Crystal; Symmetry; Case; Method; Remark; Result
breaking of the silicon–nitrogen bond of Si(CH₃)(NH₂)₂-NHSiH₃, a cluster mimicking SiCN, by the F⁻ anion with the NH₄⁺ cation in water; -; explicit solvation by 3 extra waters, 1 molar etchant in preassociated form, associative channel; PBE0-D3(BJ)/SMD//B3LYP-D4; "this method missed its lab check; the change with temperature is unreliable; probably overstates the barrier, as another protonated group would leave first; ωB97M-V's Si-N barriers are far below those from measured etch rates"; log10 of the Eyring rate constant per bond (s⁻¹) at 80 °C and 1 M preassociated etchant 3.3
monoclinic Ga₂O₃; -; Al-on-Ga substitution neighboring a Li-on-Ga substitution, charge -1, spin 1/2, on the Ga site with 4 O at a mean 1.84 Å and the Ga site with 6 O at a mean 2.00 Å, about C1 symmetry, nucleus: O with 2 Ga at 1.78 to 1.84 Å and 1 Li at 1.83 Å, 2.94 Å from the atom with the most spin; HSE06; -; "¹⁷O A-tensor eigenvalue of smallest magnitude 0.29 MHz; ¹⁷O principal hyperfine coupling constant (middle by magnitude) 0.36 MHz; principal component of A(¹⁷O) with the largest absolute value -9.54 MHz; core spin-polarisation contribution to A_iso(¹⁷O) 2.54 MHz"
hcp Ru (101̄3)[12̄10] symmetrical tilt grain boundary containing Cl; -; sitting substitutionally on Ru positions, solute excess counted as 1.5 solute atoms per nm²; r2SCAN; -; "shortest Cl–Ru interatomic distance 2.35 Å; Cl solute Bader net charge -0.53 e; solute-induced expansion normal to the boundary (relative to the clean boundary) 0.01 Å"
Y₂O₃ bulk; Ia-3; etch reaction 1/2 Y2O3(s) + 3 HCl(g) + 2 NH3(g) → YCl3(NH3)2(g) + 1.5 H2O(g); r2SCAN+rVV10; -; ΔE_overall per atom removed -1.56 eV
aminated (001)-oriented monoclinic HfO₂ with surface densities of 3.8 nm⁻² for bridging NH₂ and 3.8 nm⁻² for bridging OH; -; "surface Hf atom (bonded to 5 O and N, and to Cl of the adsorbate; 1.2 Å below the adsorbate-free surface's top heavy atom) beside reacted HCl (split into Cl (on Hf) and H (on O)), surface coverage 0.95 nm⁻²"; HSE06 ΔSCF on r2SCAN+rVV10 geometries; "its lab check passed, but had no case like this; the surface is metastable, as it has a lower form; other products may be lower; less sure for a transition metal in a compound"; Hf 4f7/2 binding energy shift relative to the substrate peak 0.20 eV
a-Ga-Zn-O (cation ratio Ga:Zn = 5:1); -; O atom (bonded to 3 Ga at 1.86 to 1.93 Å), quenched sample no. 6, free of defects; HSE06 on r2SCAN geometries; "such values missed their lab check; a learned potential made the glass"; NQCC C_Q for ¹⁷O 6.49 MHz
α-Al₂O₃; R3̄c; Hf-on-Al substitution neighboring a vacant O site, charge +1, atom: Al with 5 O at 1.84 to 1.99 Å, 1.9 Å from the defect; HSE06 ΔSCF on r2SCAN geometries; such values missed their lab check, which had only other elements; Al 2p XPS chemical shift relative to the defect-free host -0.22 eV
α-cristobalite SiO₂(101) with 4.9 Si–H per nm²; -; recoil ejection of Si from the surface, kick along the outward normal to the Si atom, which has 4 Si-O bonds to the surface and lies 2.36 Å below the highest atom, 1.63 nm² cell at 0 K, one trajectory after a recoil of 30.41 eV, the departing fragment being the kicked atoms with any ligands that hung on them, less any that have broken away; r2SCAN molecular dynamics; -; "restoring force acting on the outgoing fragment, t = 37.11 fs 4.80 eV/Å; restoring force acting on the outgoing fragment, t = 46.88 fs 3.51 eV/Å; restoring force acting on the outgoing fragment, t = 60.88 fs 4.01 eV/Å; restoring force acting on the outgoing fragment, t = 97.14 fs 0.32 eV/Å; restoring force acting on the outgoing fragment, t = 127.14 fs -2.92 eV/Å"
gadolinium and fluorine co-doped monoclinic HfO₂ (P21/c) with cation-site and anion-site dopant fractions of 12.5% and 6.25% respectively; -; zero pressure, one Hf₂₈Gd₄O₆₀F₄ SQS; LDA; not checked against measurements; average ion-clamped dielectric constant ε_∞ 4.77
monoclinic ZrO₂; -; Cl-on-O substitution neighboring a Ta-on-Zr substitution, charge 0, spin 1, on the O site with 3 Zr at a mean 2.09 Å, about C1 symmetry, nucleus: O with 1 Ta at 2.10 Å and 3 Zr at 2.14 to 2.27 Å, 2.1 Å from the atom with the most spin; r2SCAN on HSE06 geometries; -; "oxygen-17 quadrupole coupling constant (QCC) -1.11 MHz; Voronoi spin population of the atom 0.089 electrons"
amorphous In-Ga-Zn oxide (In:Ga:Zn = 1:1:2); -; Zn atom (bonded to 5 O at 1.92 to 2.33 Å), defect-free, quenched sample 8; r2SCAN; "such values missed their lab check; a learned potential made the glass"; "⁶⁷Zn quadrupole coupling C_Q (eQV_zz/h) 22.9 MHz; electric-field-gradient (EFG) asymmetry η 0.53"
gas-phase dissociative electron attachment e⁻ + Co(CO)(NO)(NCMe) → Co(CO)(NCMe) + NO⁻; -; NCMe: acetonitrile; CCSD(T)//ωB97X-D3(BJ); "not checked against measurements; some of this molecule's thresholds have a large triples correction; spin-contaminated"; reaction threshold energy from thermochemistry at 0 K 1.62 eV
RuTi; Pm3̄m; interstitial O atom, lowest-energy site, O coordinated by 2 Ru and 4 Ti, O from H₂O with H₂ as by-product; r2SCAN; not checked against measurements; "dissolution energy neglecting zero-point vibrations 0.92 eV; zero-point-corrected energy of solution ΔE_sol 0.70 eV"
orthorhombic (Pca2_1) HfO₂(001) ferroelectric capacitor with Ru(0001) electrodes at zero bias; -; 8 cation planes thick, hcp Ru strained to fit the film, abrupt single-domain model, polarization counted from cubic fluorite, polarized from bottom to top, with one O moved from the film's outermost layer into the electrode at the bottom interface, one per 79 Å², neutral cell; PBEsol on r2SCAN+rVV10 geometries; "the same calculation in r2SCAN+rVV10 missed its lab check; the electrode is strained by up to 6.4%; the moved atom left the layer that it was put in"; O transfer energy from the film into the electrode 3.42 eV
adsorbed Au monomer on compressively strained Ta(110) (3%, biaxial); -; -; r2SCAN+rVV10; not checked against measurements; lowest hopping diffusion barrier 0.421 eV
thermal ALD of Ir on Ir(100) using Ir(CH₂CHCH₂)₃ and O₃; -; doses: 10 Pa for 2 s then 100 Pa for 10 s, with 5 s purges; a mean-field microkinetic model on rev-vdW-DF2 (worse than guessing on published processes); "this model missed its lab check; the model has no sink for the precursor's carbon, so any that stays limits growth; self-limited growth"; "net areal density of Ir atoms added per cycle at 200 °C 1.4 atoms/nm²; net areal density of Ir atoms added per cycle at 300 °C 1.4 atoms/nm²"
stack of α-In2Se3 (fourfold side down), α-In2Se3 (fourfold side up) and α-In2Se3 (fourfold side down) (bottom to top) in AbBcA CbAaC BcCaB stacking; -; site order: bottom to top, uppercase = anion; optB86b-vdW; "not checked against measurements; sensitive to the choice of valence shells"; interlayer binding energy per interface 19.45 meV/Å²
transition state of the gas-phase abstraction Rh(MeCp)(chd) + CH3 → Rh(cyclo[C(CH2)CHCHCHCH])(chd) + CH4; -; "doublet path; chd: 1,3-cyclohexadiene"; ωB97X-D3(BJ); -; "magnitude of ν_imag 1692 cm^-1; Hirshfeld partial charge summed over the first reactant's atoms 0.01 e; net unpaired spin population on the atoms from the first reactant 0.46"
initially bare GaAs(110), after adsorbing 17.7 F per nm²; -; 1.35 nm² cell; RPBE//r2SCAN+rVV10; "a rebuilt layer, which a real surface needn't reach; r2SCAN+rVV10 missed its lab check on level shifts"; modification-induced vacuum level shift, measured against the potential deep inside the slab 1.37 eV
formation of Al(CH₃)₂* and Cl* from Al(CH₃)₂Cl* on the Al/Ni-terminated NiAl(110) slab with Al preadsorbed at an areal density of 12.8 nm⁻²; -; surface cell area 0.94 nm²; optB88-vdW//rev-vdW-DF2; "this method puts whole depositions too far uphill; an adsorbed state may be short-lived; the surface itself rearranges"; surface reaction energy ΔE, each adsorbate in its own cell 0.21 eV
the gas-phase dissociative ionization e⁻ + SnCl2(PMe3) → SnCl2⁺ + PMe3 + 2 e⁻; -; -; CCSD(T)//ωB97X-D3(BJ); not checked against measurements; reaction threshold energy from thermochemistry at 0 K 11.08 eV
clean Pd(111); -; "Al atom (in C2H5Al; bonded to C, and to 3 Pd of the surface) of reacted AlEt3 (split into C2H5Al (on Pd) and 2 × C2H5 (on Pd)), surface coverage 0.95 nm⁻²"; RPBE ΔSCF on r2SCAN+rVV10 geometries; "not checked against measurements; other products may be lower"; core-level Al 2p3/2 binding-energy shift (relative to Al bonded to 3 C in gaseous AlEt3, after adding the adsorbate-free surface's work function) -1.46 eV
aqueous cleavage of the Si-C bond of Si(OH)₂F-CH₂SiH₃ (a cluster model of SiC or SiCO) by two HF molecules; -; explicit solvation by 3 extra waters, 1 molar etchant in preassociated form, associative channel; LC-ωPBE-D3(BJ)/SMD//B3LYP-D4; this method missed its lab check; relative Gibbs energy of the post-reaction complex (25 °C, separated reactants as zero) -68.9 kJ mol⁻¹
ZrSi₂; Cmcm; Ir dissolved, rich limits from the elemental reference phases or the onset of spontaneous vacancy formation, neglecting secondary compound phases; optB86b-vdW on r2SCAN geometries; "the same calculation in r2SCAN missed its lab check; this route is in doubt"; "equilibrium activation energy Q for diffusion via Zr vacancies in the Zr-rich limit, measured from its lowest-energy site 10.67 eV; Si-rich equilibrium activation enthalpy of diffusion via V_Zr, with its most stable site as the zero of energy 6.35 eV"
CH2CCH adsorbed on Pt(111); -; -; optB88-vdW//rev-vdW-DF2; the same calculation in rev-vdW-DF2 missed its lab check; formation energy w.r.t. CH₄(g) + H₂(g) 2.87 eV
atomic H adsorbed on Si-terminated MnP-type RhSi(011) (axes b < a < c) precovered with 4.4 PF3 per nm²; -; 1.58 nm² cell; rev-vdW-DF2; this method missed its lab check on clean surfaces; "formation energy E_f with respect to gaseous H₂ -0.28 eV; ΔΔE_ads vs. clean surface (positive = weaker binding) 0.01 eV"
gaseous Sn(dmae)2⁻; -; doublet, rearranged, anion of: bis(2-dimethylaminoethoxo)tin; ωB97X-D3(BJ); the ion is at best metastable; "minimum Sn-O distance 2.074 Å; minimum Sn-N distance 4.956 Å"
Si2N2O; Cmc21; interstitial C, in the lowest form on its migration path; PBEsol; "a rival form or path lies close; not checked against measurements"; "minimum eigenvalue of the elastic dipole tensor P(q = -2), electron chemical potential at the VBM (positive for a defect that expands the host) 4.7 eV; middle eigenvalue of the elastic dipole tensor, charge state -2, E_F at the valence band maximum (positive for lattice expansion) 12.4 eV; highest principal component of the elastic dipole tensor, P_max (charge state -2, Fermi level at the valence band maximum, positive for expansion of the host) 15.9 eV"
Si(100)-(2×1), with one OH and one H on each dimer, and every OH on the same side of the row; -; band of the Si-O stretch of OH bonded to Si (2 modes per cell) at the reacting site before the step O-H* + MoO2Cl2 → O-MoO2Cl* + HCl, 1.2 nm² cell; PBEsol; not checked against measurements; per-cell infrared absorption intensity for light polarized normal to the surface 130 km/mol
a-In-Zn-O (cation ratio In:Zn = 1:5); -; Zn atom (bonded to 5 O at 1.96 to 2.23 Å), quenched sample no. 6, free of defects; HSE06 on r2SCAN geometries; "such values missed their lab check; a learned potential made the glass; the sign means little, as η is near 1"; ⁶⁷Zn quadrupole coupling C_Q (eQV_zz/h) -20.5 MHz
interstitial O near the interface of amorphous Al2O3 on amorphous In3GaZn2O8; -; 2.3 Å into the amorphous Al2O3 from interface 1, bonded to 2 O at charge +2, bonded to 1 Al + 1 In + 1 Zn at charge -2; HSE06; "one site in one model; the defect moves or rebonds away from this site; its depth differs with its charge; this method missed its lab check"; "U_eff (q = 0) 0.86 eV; U_eff (q = -1) -0.09 eV"
CH₃C(CH₂)NCCH₃(a) → CH₃CNC(CH₂)CH₂(a) + H(a) on CoSi₂(110)-Co/Si; -; -; RPBE//rev-vdW-DF2; "not checked against measurements; the surface itself rearranges"; surface reaction energy ΔE, each adsorbate in its own cell 0.32 eV